{"compound": "α-cristobalite SiO2(101) with 4.9 Si-CH3 per nm²", "system": "etch step (*O)3Si(CH3) + HF(g) → (*O)2SiF(CH3) + *OH (HF breaking the Si-O back bond), cell area 1.63 nm²", "method": "r2SCAN+rVV10", "remark": "charges from the smooth valence density", "total Bader charge of the gas-derived atoms in the adsorbed product state [e]": -0.17}